DFT results

| formula | case | method | remark | stable charge with the Fermi level at the VBM of amorphous ZrO2 [e] | stable charge with the Fermi level at the CBM of amorphous ZrO2 [e] |
|---|---|---|---|---|---|
| N-decorated O vacancy near the interface of amorphous ZrO2 on amorphous Al2O3 | 0.1 angstroms inside the Al2O3 (amorphous) from interface 1 | r2SCAN | one site in one model; shallow levels aren't counted; the defect moves or rebonds away from this site; includes a wider rearrangement of the stack; a more oxidized form may be more stable; its depth differs with its charge | 5 | -1 |